{"compound": "TlBiS₂", "space_group": "#166", "system": "(11-20) facet, 6.1-Å-thick slab", "method": "DFT-PBEsol", "surface energy per unit area [J/m2]": 0.60}
{"compound": "ZrTiN₂", "space_group": "#187", "system": "(11-20) facet, 7.6-Å-thick slab", "method": "DFT-PBEsol", "surface energy per unit area [J/m2]": 2.80}
{"compound": "CoCu", "space_group": "#12", "system": "(100) facet, 14.4-Å-thick slab", "method": "DFT-PBE", "surface energy per unit area [J/m2]": 1.64}
{"compound": "MgO", "space_group": "Fm-3m", "system": "(001) surface, 4.2 Å film", "method": "DFT-r2SCAN", "remark": "doubtful: it includes the strain energy of another functional's geometry", "surface energy per unit area [J/m2]": 1.12, "experimental value": "surface energy 1.15 J/m² ((001) face, extrapolated to 0 K)"}
{"compound": "AlGaO₃", "space_group": "#161", "system": "(11-20) facet, 4.9-Å-thick slab", "method": "WC", "remark": "doubtful: it includes the strain energy of another functional's geometry", "surface energy per unit area [J/m2]": 1.80}
{"compound": "Ta₂VC₃", "space_group": "#139", "system": "(110) facet, 4.4-Å-thick slab", "method": "DFT-PBE", "remark": "doubtful: it includes the strain energy of another functional's geometry", "surface energy per unit area [J/m2]": 1.59}
{"compound": "PtPdSi2", "space_group": "Pmn21", "system": "(100) surface, 8.8 Å film", "method": "PET-OMAD-S (machine-learned potential)", "surface energy per unit area [J/m2]": 1.62}
{"compound": "Co", "space_group": "Fm-3m", "system": "(110) surface, 7.3 Å film", "method": "DFT-PBE", "remark": "doubtful", "surface energy per unit area [J/m2]": 2.91, "experimental value": "Co (Fm-3m): mean surface energy 1.95 J/m² (solid-vapour, near melting point)"}
{"compound": "Cu₂InGaO₄", "space_group": "#164", "system": "(10-10) facet, 10.9-Å-thick slab", "method": "DFT-PBEsol", "surface energy per unit area [J/m2]": 0.61}
{"compound": "Na₂LiF₃", "space_group": "#164", "system": "(10-10) facet, 5.5-Å-thick slab", "method": "PBE+D4", "remark": "doubtful: it includes the strain energy of another functional's geometry", "surface energy per unit area [J/m2]": 0.61}
{"compound": "CsCl-type MgY", "system": "(110) facet, 8.1-Å-thick slab", "method": "DFT-PBE", "surface energy per unit area [J/m2]": 0.95}
{"compound": "CoNiGeSi", "space_group": "#26", "system": "(010) facet, 5.8-Å-thick slab", "method": "DFT-r2SCAN", "surface energy per unit area [J/m2]": 2.18}
{"compound": "Cu₃Sn", "space_group": "#194", "system": "(0001) facet, 8.6-Å-thick slab", "method": "DFT-PBE", "surface energy per unit area [J/m2]": 0.87}
{"compound": "B2 MnV", "system": "(110) facet, 12.1-Å-thick slab", "method": "DFT-PBEsol", "remark": "doubtful", "surface energy per unit area [J/m2]": 3.44}
{"compound": "zinc-blende GaN", "system": "(110) facet, 11.3-Å-thick slab", "method": "DFT-PBE", "surface energy per unit area [J/m2]": 1.71}
{"compound": "ScTaO4", "space_group": "I-4m2", "system": "(100) surface, 7.8 Å film", "method": "SevenNet-l3i5+D3(BJ) (machine-learned potential)", "surface energy per unit area [J/m2]": 1.01}